Computed values

zinc-blende SiGe (F-43m), +1% biaxial strain in the (110) plane / GFN1-xTB (tight binding) / energy relative to the unstrained cell 2.058 meV/atom / mean in-plane stress, positive in tension 1.454 GPa
orthorhombic Ca2ThS4 (Cmmm, no. 65), -4.5% uniaxial strain parallel to [001] / GGA-PBEsol / energy relative to the unstrained cell 15.58 meV/atom / uniaxial stress, positive in tension -4.156 GPa
Hg4Zn2S3Se3 (P3m1), -2.25% biaxial strain in the (0001) plane / LDA / energy relative to the unstrained cell 6.992 meV/atom / mean in-plane stress, positive in tension -2.060 GPa
BiInO3 (Pna21), +1% biaxial strain in the (010) plane / r²SCAN / energy relative to the unstrained cell 1.513 meV/atom / mean in-plane stress, positive in tension 1.710 GPa